First-principles data

Within LAK on r2SCAN geometries, an H atom (of a hydroxyl; nearest O at 0.971 and 2.13 Å; its O has In at 2.25 Å (which has 5 O), In at 2.29 Å (6 O), In at 2.32 Å (6 O)) at interstitial H (charge +1; as a hydroxyl; nearest metals Zn at 2.4 Å, In at 2.6 Å, Zn at 2.8 Å, In at 2.9 Å and In at 2.9 Å) in amorphous In-Zn oxide (In:Zn = 2:1) (remark: such values missed their lab check, which had only other elements; a learned potential made the glass) is found to have a nuclear quadrupole coupling constant C_Q of ²H of 0.279 MHz and a quadrupolar asymmetry parameter ηQ of 0.08.
Pd on B's site in BN (F-43m) was studied in hybrid DFT (HSE06), where its maximum stable charge state, q_max equals 2 e.
Within r2SCAN molecular dynamics, one impact of a neutral 50 eV Ar atom on α-quartz SiO2(0001) with 9.7 geminal silanols per nm², after 9.7 exchanges per nm² of OH for Cl (incident along the normal, on a line that passes 1.93 Å from Cl 0.7 Å above the top and 0.54 Å from O 1.4 Å below the top, slab at 0 K, depths below the host's highest atom, negative above it) (remark: one trajectory, not a mean) is found to have a nearest-neighbor distance of the projectile at t = 0.8 fs of 3.67 Å, a nearest-neighbor distance of the projectile at t = 5 fs of 3.14 Å, a nearest-neighbor distance of the projectile at t = 9.2 fs of 2.66 Å, a nearest-neighbor distance of the projectile at t = 13.4 fs of 2.28 Å, a nearest-neighbor distance of the projectile at t = 17.6 fs of 2.09 Å and a nearest-neighbor distance of the projectile at t = 22 fs of 2.11 Å.
SiCl₃ adsorbed on Si-terminated PtSi(011) (axes b < a < c) precovered with 5.1 Cl per nm² (A = 1.58 nm²) was studied in rev-vdW-DF2 (remark: this method missed its lab check on clean surfaces; the surface itself rearranges; the layer rearranges into a higher form than its reference, and a lower one may exist), where its formation energy referenced to gas-phase HCl, SiH₄ and H₂ equals -2.06 eV and its change in adsorption energy relative to the clean surface (positive = weaker binding) equals 1.44 eV.
Within DFT (r2SCAN), an extra nickel atom in amorphous SiO₂ with an OH content of one group per six Si atoms (q = +2, EF = Eg/2 above the VBM, average of the lowest-energy sites of all cells) (remark: not checked against measurements; the glass is a bond-switching model) is found to have a solution energy referenced to bulk Ni of 3.29 eV and a solution energy with a gas-phase Ni atom as reference of -1.30 eV.
Within DFT (r2SCAN), a near-interfacial O vacancy in the Al₂O₃/In₀.₅Ga₀.₅As(001) heterostructure (As-terminated substrate) (2.1 Å into the amorphous Al2O3 from interface 2, the lower As-terminated (001) face of In0.5Ga0.5As against Al2O3, at a site bonded to 3 Al) (remark: one site in one model; shallow levels aren't counted) is found to have a defect charge q stable over the whole In₀.₅Ga₀.₅As bandgap of 0.00 e.
Within r2SCAN+rVV10, the reaction Si-O + CH3OH → Si-OCH3 + H-O of one molecule with one Si-O bond in hybrid organosilica glass (SiCOH) with CH₂ substituted for one in four bridging oxygens (simulation cell Si₃₂C₁₆O₄₈H₃₂) (in the reactant complex for cleavage of one typical Si–O bond (length 1.62 Å, Si–O–Si angle 128°, Si center bound to 4 O, departing O to 2 Si)) (remark: the glass is a bond-switching model) is found to have an atoms-in-molecules (AIM) charge on the Si undergoing attack of 3.27 e, a Bader effective charge of the departing O atom of -1.64 e, a Bader charge on the O atom of the molecule of -1.19 e and a Bader effective charge of the H atom that undergoes transfer of 0.62 e.
Within hybrid DFT (HSE06), a Rh atom occupying a Si lattice site in β-silicon nitride (charge 0, spin 1/2, about Cs symmetry, nucleus: N with 2 Si at 1.71 to 1.72 Å and 1 Rh at 1.84 Å, 1.84 Å from the atom with the most spin) is found to have a ¹⁴N isotropic hyperfine coupling constant of 16.0 MHz, a ¹⁴N dipolar HFCC A_dip (A∥ = A_iso + 2A_dip) of 6.58 MHz, a ¹⁴N quadrupole coupling constant e²qQ/h of 0.77 MHz, an electric field gradient asymmetry parameter of 0.53, a spin density integrated over the atom's Voronoi cell of 0.090 electrons and an atomic s spin population ρs (PAW sphere) of 0.006 electrons.
A gain peak (mostly the C-O stretch of O bonded to C and two Mo; the higher in wavenumber of 2 such) in the infrared difference spectrum (after less before, reacting groups only, field normal to the surface, 20 cm-1 line width) of the step CoCp(CO)2 → Co(C5H5)(CO)* + CO* on clean Mo(110) surface (simulation cell of 1.1 nm²) was studied in r2SCAN+rVV10 (remark: not checked against measurements; the product may have lower forms), where its integrated absorption intensity A gained per cell, as for one IR line of equal height equals 15 km/mol.
Within DFT (r2SCAN), P4̅m2 InAlP₂ with Te at 6.8×10²⁰ cm⁻³ on 3.12% of P sites (chemically ordered alloy, periodic neutral impurities, r2SCAN lattice of the undoped host, spin-orbit coupling neglected) (remark: not checked against measurements) is found to have a height of the conduction valley at 0.21 of the Γ-to-Z distance above the conduction band minimum in the pristine host of 0.133 eV, a change on doping in the energy of the conduction valley at 0.21 of the way from Γ to Z relative to the band edge of 0.021 eV, a separation of the R conduction valley above the conduction band edge in the pristine host of 0.264 eV and a doping-induced change in the separation of the R conduction valley from the CB minimum of 0.027 eV.
Within HISS, a pair made of H in an interstitial position and a W atom occupying a Hf lattice site in HfZrO₄ (HZO) (Pc) (total magnetization (μB): 1 for q = 0, 2 for q = -1, metastable minimum for q = 0) is found to have an offset ΔQ of the potential energy curve minima for charge states 0 and -1 of 2.11 amu^½ Å and a largest single-atom relaxation between charge states 0 and -1 of 0.13 Å.
An O atom (bonded to 1 In and 3 Zn; 3.45 Å from the defect) at an O vacancy (charge 0; the missing O was bonded to 3 In and 1 Zn; nearest metals In at 2.1 Å, In at 2.1 Å, Zn at 2.6 Å, In at 2.9 Å and Zn at 3.7 Å) in amorphous In-Ga-Zn oxide (In:Ga:Zn = 10:1:1) was studied in HSE06 on r2SCAN geometries (remark: such values missed their lab check; a learned potential made the glass), where its nuclear quadrupole coupling constant C_Q of ¹⁷O equals -2.38 MHz.
Zn on In's site next to a vacancy of In in bixbyite In2O3 (Ia-3) (on the In site with 6 O neighbours at a mean 2.18 Å and the In site with 6 O neighbours at a mean 2.19 Å, net spin 4 μB at charge +2 and 3 μB at charge +1) was studied in HISS (remark: the same atoms are lower as another defect; the spin is unsure; the host also self-traps holes; such barriers missed their lab check, and real ones can be far lower), where its ΔEb for hole capture, q = +1 (classical, from potential energy curves along the configuration coordinate) equals 0.01 eV and its Marcus barrier for valence-band hole capture by the +1 charge state equals 0.01 eV.
A Ba atom occupying a W lattice site in WO₃ (tungsten trioxide) (P2₁/c) was studied in r2SCAN with HSE06 band edges, where its zero-phonon line energy E_ZPL for capture of a hole by the defect with charge -4 equals 1.81 eV.
SiH₃N(CH₃)₂* → N(CH₃)₂* + SiH₃* on CO-precovered (8.6 nm⁻²) Ni/Si-terminated NiSi(111) (A = 1.16 nm²) was studied in optB88-vdW//rev-vdW-DF2 (remark: the same calculation in rev-vdW-DF2 missed its lab check on clean surfaces' barriers; the surface itself rearranges; the layer rearranges into a higher form than its reference, and a lower one may exist; only an estimate, as no saddle converged), where its activation energy (Ea) relative to the adsorbed reactant state equals 2.60 eV and its Ea,app (from the gas-phase reactant) equals 1.96 eV.
Zn on the Si site at the (131) twin boundary in C54 TiSi₂ (solute coverage of one atom per 0.73 nm², a < b < c setting) was studied in DFT (PBEsol) (remark: not checked against measurements), where its free-surface minus interface segregation energy per solute atom (Rice-Wang, negative = embrittling), with the most stable site on either fracture surface equals -0.43 eV.
Within PBEsol on rescaled r2SCAN geometries, boron trapped by the nitrogen vacancy in Ti₂AlN (P6₃/mmc) (B coordinated by 6 Ti) (remark: not checked against measurements) is found to have a binding energy Eb between the vacancy and the B interstitial (zero-point vibrations omitted, positive if binding is favourable) of 2.93 eV and a B–vacancy binding energy (relative to interstitial B, positive for attraction, with r2SCAN ZPE correction) of 2.88 eV.
Ru in an interstitial position in 4H-silicon carbide (total magnetization (μB): 1 for q = +1, 0 for q = 0, metastable minimum for q = +1) was studied in HISS + one-dimensional multiphonon theory with HSE06 coupling (remark: one charge is never the lowest (negative U); from an extrapolated curve; other routes probably dominate; depends on where the coupling is taken; such values missed their lab check badly, and real capture can be far faster), where its hole-capture cross section of the 0 charge state at room temperature, direct multiphonon process equals 1e-22 cm².
Within r2SCAN+rVV10, a single Co adatom on monolayer 1T-HfSe2 (remark: this method missed its lab check on metal adatoms; functionals disagree on its spin) is found to have an adsorption energy relative to the free atom (negative = bound) of -3.313 eV.
the gas-phase dissociative electron attachment e⁻ + SeCl(NEt2) → SeCl⁻ + NEt2 was studied in B2GP-PLYP-D3(BJ)//ωB97X-D3(BJ) (remark: not checked against measurements), where its thermochemical threshold at 0 K equals -0.02 eV.
the gas-phase dissociation LaH(OiPr)2⁻ → La(OiPr)2 + H⁻ was studied in ωB97M-V//ωB97X-D3(BJ) (remark: not checked against measurements), where its E_diss at 0 K equals 2.57 eV.
Within DFT (r2SCAN), a Zn atom (bonded to 4 O; 3.86 Å from the defect) at interstitial H (charge -1; as a hydroxyl; nearest metals Zn at 2.5 Å, Zn at 2.5 Å, Zn at 3.3 Å, Zn at 3.4 Å and Zn at 3.6 Å) in amorphous Ga-Zn oxide (Ga:Zn = 1:5) (remark: not checked against measurements; a learned potential made the glass; it may ionize in a larger cell; metals trap two of the electrons, and in HSE06 such forms are almost never as stable as charge +1; without the cell's charged background, about 0.2 eV higher per unit of positive charge; with the core hole its sign may differ) is found to have a Zn 1s XPS binding energy shift (initial-state approximation) referenced to the mean of all Zn sites in the defect-free film of -0.28 eV and an initial-state zinc 1s core-electron binding energy minus that of the same atom without the defect of 0.02 eV.
A Ga atom (bonded to 4 O; 2.88 Å from the defect) at an O vacancy with one H 2.6 Å away (charge -1; as H on metal; the missing O was bonded to 3 In and 1 Zn; the metals nearest to the vacant site are In at 1.8 Å, Zn at 2.3 Å, In at 2.3 Å, In at 2.6 Å and Zn at 2.8 Å) in In-Ga-Zn oxide (amorphous, 2:1:3 metal atomic ratio) was studied in DFT (r2SCAN) (remark: such values missed their lab check; a learned potential made the glass; it may ionize in a larger cell; metals trap two of the electrons, and in HSE06 such forms are almost never as stable as charge +1), where its quadrupole interaction constant C_Q of the ⁷¹Ga nucleus equals -10.1 MHz and its quadrupolar asymmetry parameter ηQ equals 0.88.
the ligand swap between (COD)Pt(CH₃)₂ and GeH₄ in the gas phase, forming (COD)PtH(CH₃) + GeH₃CH₃ (cod: 1,5-cyclooctadiene) was studied in ωB97M-V//ωB97X-D3(BJ), where its quantum tunnelling correction factor at 100 °C from the Eckart model for the highest transition state equals 1.1, its quantum tunnelling correction factor at 200 °C from the Eckart model for the highest transition state equals 1, its quantum tunnelling correction factor at 300 °C from the Eckart model for the highest transition state equals 1 and its quantum tunnelling correction factor at 400 °C from the Eckart model for the highest transition state equals 1.